Computed values

Within harmonic transition-state theory on rev-vdW-DF2, the bond-breaking step MoOCl* → MoCl* + O* on oxygen-precovered molybdenum (110), 10.7 O nm⁻² (surface cell area 1.12 nm²) (remark: this method missed its lab check on clean surfaces' barriers; the layer rearranges into a higher form than its reference, and a lower one may exist; the layer has a lower arrangement that the search missed; the barrier may be too high, as the path starts above the reactants' lowest state; the saddle has no imaginary mode on a rigid slab; may be too fast, as any rise to the separated fragments isn't counted) is found to have a 200 °C forward rate constant, log10(k/s⁻¹) of 1.0, a 300 °C forward rate constant, log10(k/s⁻¹) of 3.2 and a 400 °C forward rate constant, log10(k/s⁻¹) of 4.7.
Within harmonic transition-state theory on rev-vdW-DF2, CH₃CO* → CH₂CO* + H* on Ru(101̄5) (remark: this method missed its lab check on barriers) is found to have a 200 °C forward rate constant, log10(k/s⁻¹) of 9.5, a 300 °C forward rate constant, log10(k/s⁻¹) of 10.0, a 400 °C forward rate constant, log10(k/s⁻¹) of 10.4 and a log10 of the backward rate constant in site⁻¹ s⁻¹ at 300 °C and unit coverages of 7.2.